First-principles data

PBEsol run on isolated Ti(ads) at step B (triangular microfacet) of Cu(111) (remark: the same calculation in r2SCAN+rVV10 missed its lab check on metal adatoms) finished: E_ads at the step foot (vs. free atom, negative = bound) = -4.911 eV
RPBE run on isolated Ti(ads) at step B (triangular microfacet) of Ir(111) (remark: the same calculation in r2SCAN+rVV10 missed its lab check on metal adatoms) finished: E_ads at the step foot (vs. free atom, negative = bound) = -6.709 eV
r2SCAN+rVV10 run on isolated Pt(ads) at step B (triangular microfacet) of Zr(0001) (remark: this method missed its lab check on metal adatoms; the slab's magnetism may be an artefact) finished: E_ads at the step foot (vs. free atom, negative = bound) = -8.019 eV
r2SCAN+rVV10 run on isolated Pd adatom at a close-packed step edge of Nb(110) (remark: this method missed its lab check on metal adatoms; the program warned about an electronic state; the slab's magnetism may be an artefact) finished: E_ads at the step foot (vs. free atom, negative = bound) = -5.492 eV
RPBE run on isolated Zn adatom at a close-packed step edge of Mo(110) (remark: the same calculation in r2SCAN+rVV10 missed its lab check on metal adatoms) finished: E_ads at the step foot (vs. free atom, negative = bound) = -1.581 eV
PBEsol run on isolated Ru adatom at a close-packed step edge of Au(100) (remark: the same calculation in r2SCAN+rVV10 missed its lab check on metal adatoms; the adatom is metastable, as it's lower once it enters or rearranges the surface) finished: E_ads at the step foot (vs. free atom, negative = bound) = -4.758 eV
r2SCAN+rVV10 run on isolated Al(ads) at step B (triangular microfacet) of Hf(0001) (remark: this method missed its lab check on metal adatoms; the slab's magnetism may be an artefact) finished: E_ads at the step foot (vs. free atom, negative = bound) = -4.623 eV
RPBE run on isolated Mg adatom at a close-packed step edge of W(110) (remark: the same calculation in r2SCAN+rVV10 missed its lab check on metal adatoms) finished: E_ads at the step foot (vs. free atom, negative = bound) = -2.272 eV